{"formula": "MgAlGaSnAs4", "sg": "I-4", "xc": "PET-MAD-S 1.6 (machine-learned potential)", "formation energy from the elements [eV per atom]": -0.44}